Computed values

According to r²SCAN+rVV10, a free-standing (100) film of 5 cation layers cut from body-centred tetragonal (P42/mnm) ZnO (indexed on a 5.5 × 5.5 × 3.3 Å cell, bare) (remark: not checked against measurements) has an average bond length of 3-fold coordinated surface O of 1.88 angstrom, a mean Bader charge of 3-coordinate oxygen at the surface of -1.23 e, an average bond length of 4-fold coordinated surface O of 1.97 angstrom and a mean Bader charge of 4-coordinate oxygen at the surface of -1.26 e.
According to PBEsol on r²SCAN geometries, Mn replacing Ta (MnTa) in trigonal NTa₂ [P3̄1m, No. 162] (rich limits set by the pure elements or spontaneous vacancies, ignoring other compounds) (remark: not checked against measurements) has a solution energy of Mn under Ta-rich conditions, relative to bulk Mn of 1.74 eV and a solution energy of Mn under N-rich conditions, relative to bulk Mn of 0.16 eV.
At the r²SCAN+rVV10 level, a shorted capacitor of wurtzite AlN (0001) between Ir(111) electrodes (8 cation planes thick, fcc Ir strained to fit the film, abrupt single-domain model) (remark: this method missed its lab check; includes any change in the interface's bonding) shows an electron barrier with polarization pointing away from the electrode minus that with it pointing toward the electrode of -0.20 eV, a switching-induced shift of the electron injection barrier, extrapolated to a thick film (P away from minus toward the electrode) of -0.20 eV and a λ_eff of the electrode/film interface of -0.006 angstrom.
At the r²SCAN-D4/SMD//B3LYP-D4 level, the aq. reaction producing HCl + Si(OH)₃(OSiH₃) from H₂O + SiCl(OH)₂(OSiH₃) (undissociated molecules at 1 mol/L in pure water, no explicit solvent) (remark: checked against only a few measurements) shows a free energy of reaction ΔG_r (T = 25 °C) of -11.6 kJ mol⁻¹.
According to r2SCAN, an O atom (bonded to 2 In and 2 Zn; 3.77 Å from the defect) at interstitial H (charge -1; as a hydroxyl; nearest metals In at 2.5 Å, In at 2.6 Å, Zn at 2.6 Å, Zn at 2.7 Å and In at 2.9 Å) in In-Ga-Zn oxide (amorphous, 5:1:6 metal atomic ratio) (remark: such values missed their lab check; a learned potential made the glass; it may ionize in a larger cell; metals trap two of the electrons, and in HSE06 such forms are almost never as stable as charge +1; includes a lasting rearrangement of the glass) has an electric quadrupole coupling constant C_Q of the O-17 nucleus of 3.14 MHz and an asymmetry parameter η of the electric field gradient tensor of 0.71.
At the r²SCAN on r²SCAN+rVV10 geometries level, a t-HfO₂ (100) slab in vacuum (P42/nmc, 8 cation layers) (indexed on a 3.6 × 3.6 × 5.2 Å cell, with 4 H2O taken up on each face per 37 Å² cell) (remark: the same calculation in r2SCAN+rVV10 missed its lab check; it may have no barrier to the lower form; only metastable) shows a surface energy γ (mean of both faces, relative to the crystal and free H2O at 0 K) of -0.54 J/m2.
According to HSE06 on r²SCAN+rVV10 geometries, wurtzite Al₀.₆₇Sc₀.₃₃N doped with 4.17% B on the cation sites (stress-free, one quasi-random Al30Sc16B2N48 cell, uniform polarization reversal through the layered hexagonal structure) has a calculated energy gap (at the transition state) of 2.88 eV.
At the ωB97M-V//ωB97X-D3(BJ) level, the gas-phase ion-pair formation e⁻ + BF3(OMe2) → BF2(OMe2)⁺ + F⁻ + e⁻ (remark: not checked against measurements) shows a thermochemical reaction threshold ΔE(0 K) of 8.97 eV.
At the r²SCAN + T-matrix and Boltzmann transport level, Al replacing C (AlC) in 4H-CSi (4H polytype, hexagonal (h) C site, charge +1, 2 unpaired electrons, no free-carrier scattering, 1e20 defects/cm³, averaged over directions) (remark: this method missed its lab check on dopants that give free carriers; the defect's scattering is probably a little low; leaves out scattering by the defect's spin or reorientation) shows a 300 K lattice thermal conductivity with phonon MFPs boundary-limited to 20 nm of 21.9 W m⁻¹ K⁻¹, a 300 K lattice thermal conductivity with phonon MFPs boundary-limited to 100 nm of 42.2 W m⁻¹ K⁻¹ and a 300 K lattice thermal conductivity with phonon MFPs boundary-limited to 1000 nm of 71.8 W m⁻¹ K⁻¹.
At the RPBE//r²SCAN+rVV10 level, the reaction CH3* + H* → CH4(g) (recombinative desorption) at two top atoms that surface each other across a trough (Si-CH3 and Si-H) on H-terminated Si(110) except at the reaction site (1.25 nm² cell) (remark: not checked against measurements) shows a reaction energy ΔE_r to the isolated products of 1.48 eV, a reaction energy, final state = products on the surface before desorption of 1.53 eV and a desorption energy of the gaseous product of -0.05 eV.
According to RPBE at r²SCAN's lattice, the vacancy-H pair (v_N–Hᵢ) in hexagonal GaN (charge 0, Cs symmetry) has an average distance between the defect H atom and 2 neighboring Ga atoms of 1.667 angstrom.
At the a collision-limit estimate on ωB97M-V//PBE0-D3(BJ) level, the gas-phase reaction GeF(OH)3 → Ge(OH)3 + F (remark: not checked against measurements) shows a log10 k_∞ (s⁻¹), upper bound, 200 °C of -41.4, a log10 k_∞ (s⁻¹), upper bound, 300 °C of -31.3 and a log10 k_∞ (s⁻¹), upper bound, 400 °C of -24.1.
At the PBE0-D3(BJ)//ωB97X-D3(BJ) level, the gas-phase dissociative electron attachment e⁻ + SiMe3(NC4H8) → SiMe3 + NC4H8⁻ (ligand: pyrrolidino) (remark: not checked against measurements) shows a thermochemical reaction threshold ΔE(0 K) of 3.39 eV.
At the LDA on r²SCAN+rVV10 geometries level, Sc_Al–V_N pair at the 180° (101̄0) DW in wurtzite-phase AlN (the zigzag inversion boundary IDB*, charge +1, defect at (0.333, 0.667, 0) and (0.333, 0.667, -0.5) of the non-polar parent's cell, one defect per 93 Å² of wall) (remark: not checked against measurements; uncorrected for its images' field, which can attract the wall) shows a defect–domain-wall binding energy (positive = attractive) of 0.281 eV and a magnitude of the defect energy difference between the two domains of 0.195 eV.
At the RPBE at r²SCAN's lattice level, interstitial Si (Siᵢ) in beta-N₄Si₃ (charge -2, Cs symmetry, atom: the defect's Si, with 2 N and 4 Si as neighbours) shows an Einstein frequency along the stiffest axis (all other atoms fixed) of 410 1/cm.
At the ωB97M-V//PBE0-D3(BJ) level, the gas-phase reaction Zr(CH3O)(MeCp)2(CH3) → Zr(cyclo[C(CH2)CHCHCHCH])(MeCp)(CH3) + CH3OH (remark: not checked against measurements) shows an enthalpy change for the reaction at 298 K of 228.4 kJ mol⁻¹.
According to transition-state theory on r²SCAN+rVV10, the reaction HfCp(NMe2)3 → C11H22HfN3* + H* (by C-H scission; HfCp(NMe2)3 = (cyclopentadienyl)tris(dimethylamido)hafnium) at a full inhibitor layer of acetic acid (bound by AcOH → C2H3O2* + ½ H2; 7.6 per nm²) on clean (0001) surface of ruthenium (1.57 nm² cell, gas at 10 Pa) (remark: not checked against measurements; from a constrained structure, not a true saddle; the final products' energy is unknown; the inhibitors move aside, over an unknown barrier; with estimated vibrations) has a common logarithm of the net per-site reaction rate in s⁻¹ at 150 °C, competition from other reactions ignored of -50.5, a common logarithm of the net per-site reaction rate in s⁻¹ at 250 °C, competition from other reactions ignored of -42.2 and a common logarithm of the net per-site reaction rate in s⁻¹ at 350 °C, competition from other reactions ignored of -36.5.
At the r2SCAN level, vacancy-compensated P21/c ZrO₂ with 12.5 cation% La and 3.12% of the O sites empty (dopants filling adjacent cation layers in sequence, layer normal along c of the polar phase) (stress-free, Zr28La4O62 cell) (remark: not checked against measurements) shows a pseudocubic lattice parameter, shortest axis of 5.203 angstrom, a middle pseudocubic lattice parameter of 5.277 angstrom and a length of the longest pseudocubic cell edge of 5.383 angstrom.
At the r²SCAN+SOC + Boltzmann transport with a constant mean free path level, tetragonal Hg₂Rh [P4/mmm, No. 123] (r2SCAN structure) (remark: the same calculation in r2SCAN missed its lab check; a component's sign depends on the scattering that is assumed) shows a low-field Hall coefficient R_0 for H ∥ a at T = 295 K of -2.20 ×10⁻¹⁰ m³/C, a low-field ordinary R_H (295 K, H ∥ c) of -0.235 ×10⁻¹⁰ m³/C and a direction-averaged ordinary low-field Hall coefficient R_H at 295 K (negative for electrons) of -1.54 ×10⁻¹⁰ m³/C.
According to r2SCAN, an O atom (bonded to 2 In and 2 Ga; 4.00 Å from the defect) at interstitial H (charge +1; as a hydroxyl; nearest metals Ga at 2.5 Å, In at 2.6 Å, In at 2.7 Å, In at 2.9 Å and Ga at 2.9 Å) in non-crystalline InGaZnO₄ (remark: such values missed their lab check; a learned potential made the glass; includes a lasting rearrangement of the glass) has an electric quadrupole coupling constant C_Q of the O-17 nucleus of -1.63 MHz and an asymmetry parameter η of the electric field gradient tensor of 0.64.
At the ωB97M-V//ωB97X-D3(BJ) level, the gas-phase dissociative ionization e⁻ + BH(NMe2)2 → BH(NMe2)⁺ + NMe2 + 2 e⁻ (remark: not checked against measurements) shows a thermochemical reaction threshold ΔE(0 K) of 11.10 eV.
According to ωB97X-D3(BJ), gaseous AsFCl (name: chlorofluoroarsenic) has an interatomic distance d(As-F) of 1.739 angstrom, an interatomic distance d(As-Cl) of 2.145 angstrom and a Cl-As-F bond angle of 98 °.
At the scalar-relativistic MP2 level, an isolated neutral Sr–Hf atom pair (lowest electronic state found, relative to the separate atoms) (remark: not checked against measurements; lacks spin-orbit coupling, which matters here) shows a pair potential V(r) at r = 1.1 Å of 142.5 eV, a pair potential V(r) at r = 1.2 Å of 93.96 eV, a pair potential V(r) at r = 1.3 Å of 62.64 eV, a pair potential V(r) at r = 1.4 Å of 41.97 eV, a pair potential V(r) at r = 1.5 Å of 28.32 eV and a pair potential V(r) at r = 1.6 Å of 19.25 eV.
At the rev-vdW-DF2 level, BH₂OH* on W(110) (remark: this method missed its lab check) shows a ΔE_ads (negative for stable adsorption) of -2.35 eV and a reaction energy to form it from the gases BH₃, H₂O and H₂ of -3.78 eV.